Formula; Space group; Case; Theory; Result
monoclinic AuGaOY4; P21/m; neutral Ga_Y center (next to 1 O), 28-site supercell; GAM; density of states within about 0.4 eV of the Fermi level 0.586 states/eV per atom
cubic AlCoSi; F-43m; neutral Co_Al center, 24-site supercell; r²SCAN; density of states within about 0.4 eV of the Fermi level 0.562 states/eV per atom
V2Ir3Zn; P4/mmm; Al substituting for Zn, 1 in 4; r2SCAN+D3(BJ); density of states within about 0.4 eV of the Fermi level 0.782 states/eV per atom
cubic Be3Cr4Ru8Sn; Pm-3m; -; LDA; "density of states within about 0.4 eV of the Fermi level 0.785 states/eV per atom; spin polarisation near the Fermi level 33.93 %; shear modulus (Hill average) 110.3 GPa; Young's modulus (Hill average) 292.5 GPa; highest zone-centre vibration of the computed cell 406.5 cm⁻¹; largest spin moment on one atom 0.784 μB"
monoclinic Mo2S8TaW; Pm; neutral W_Mo center (site 2 of 2), 24-site supercell; r2SCAN+D3(BJ)-ATM; density of states within about 0.4 eV of the Fermi level 0.219 states/eV per atom
tetragonal AuBa4Ga; P4/mmm; -; SOGGA11; density of states within about 0.4 eV of the Fermi level 0.967 states/eV per atom
hexagonal BaPtZn; P63/mmc; neutral Zn_Pt center, 36-site supercell; r²SCAN; density of states within about 0.4 eV of the Fermi level 0.461 states/eV per atom
triclinic C6Ta2WZr3; P1; B_C center (next to 2 Ta, 1 W and 3 Zr), site fraction 1/18; rev-vdW-DF2; density of states within about 0.4 eV of the Fermi level 0.303 states/eV per atom
triclinic Al3Au8La3; P-1; neutral Au_Al center (8-fold site), 28-site supercell; HISS; density of states within about 0.4 eV of the Fermi level 0.400 states/eV per atom
trigonal Al2LaMgPt2; P-3m1; Cd_Mg center, site fraction 1/6; rMS-RPBEl; density of states within about 0.4 eV of the Fermi level 0.538 states/eV per atom
Ca5Y3S8; R-3m; -; r²SCAN; density of states within about 0.4 eV of the Fermi level 0.265 states/eV per atom
rhombohedral NdS2Tl; R-3m; -; r²SCAN; "density of states within about 0.4 eV of the Fermi level 0.060 states/eV per atom; spin polarisation near the Fermi level 97.83 %; largest spin moment on one atom 2.738 μB"
monoclinic ordered InSbSe0.5Te2.5; Cm; -; LDA; density of states within about 0.4 eV of the Fermi level 0.221 states/eV per atom
cubic GePtRh; F-43m; neutral V_Pt center, 24-site supercell; LDA; density of states within about 0.4 eV of the Fermi level 0.411 states/eV per atom
tetragonal La4SbSi2; I-42d; Ga_Si center, site fraction 1/8; HISS+SOC; density of states within about 0.4 eV of the Fermi level 0.562 states/eV per atom
orthorhombic AuIn4IrSr2; Amm2; -; r²SCAN; density of states within about 0.4 eV of the Fermi level 0.446 states/eV per atom